Calculated properties

KCd2Zn2As3 (space group R-3m) by r2SCAN (remark: doubtful: the gap is so narrow that the bands may be inverted) → electron effective mass m* 0.04 m_0